Task: estimate the PBEsol on r2SCAN geometries result for an added Ru atom in a-SiN:H (H content 20 at.%) (q = +2, midgap Fermi level, mean over the most stable site in each supercell) (remark: not checked against measurements; the glass is a bond-switching model; the glass settled further in some cells).
Answer: incorporation energy with respect to bulk Ru 3.83 eV and incorporation energy relative to an isolated Ru atom -3.93 eV

Task: estimate the RPBE on r2SCAN geometries result for the Cu_N defect in tantalum heminitride (P-31m) (lowest-energy inequivalent site, rich limits bounded by the elemental phases or spontaneous vacancy formation, competing compounds not considered) (remark: not checked against measurements).
Answer: solution energy of Cu under Ta-rich conditions, relative to bulk Cu 3.27 eV and solution energy of Cu under N-rich conditions, relative to bulk Cu 5.62 eV